crystal, system, method, remark, result
parallel-stacked CdCl₂ (top)/GaSe (bottom) bilayer in the AbbA CaB configuration, "sites lettered from the bottom, anions in capitals, strained to a common lattice", optB86b-vdW, not checked against measurements; sensitive to the choice of valence shells, stacking energy ΔE referenced to AbbA BcA -1.09 meV per unit cell; interlayer gap Δz between the interfacial atomic planes 3.108 Å
bilayer of HfSSe (S-Hf-Se from the bottom) on GaSe in AbbA AbC stacking, "sites lettered from the bottom, anions in capitals, strained to a common lattice", HSE06-D3(BJ) on r2SCAN+rVV10 geometries, "not checked against measurements; sensitive to the layer spacing, which this method didn't relax", stacking energy ΔE referenced to AbbA BcA 107.16 meV per unit cell
a bilayer of ZrSSe (Se-Zr-S from the bottom) on GaSe with its upper layer shifted 5/12 of the cell's long diagonal from AbbA AbC stacking, "sites lettered from the bottom, anions in capitals, strained to a common lattice, AbbA BcA is at 1/3", r2SCAN+rVV10, not checked against measurements, stacking energy ΔE referenced to AbbA BcA 9.68 meV per unit cell; interlayer gap Δz between the interfacial atomic planes 3.261 Å; electrostatic potential difference (vacuum above minus vacuum below) -21.0 mV